DFT results

Fe5Zn2B2 [Cmce] by DFT (r2SCAN) => formation energy -0.1 eV atom⁻¹
Na3WH8 [I-42m] by DFT (r2SCAN) => electron band mass 9.90 mₑ